With r2SCAN+rVV10, we obtain for Mg2Y3Li (P4/mmm) a density of states N(E) averaged over approximately E_F ± 0.2 eV of 1.145 states/eV per atom.